First-principles data

Bi2FeO5 [P1] | r²SCAN+U+rVV10 | average volume per atom 13 Å³/atom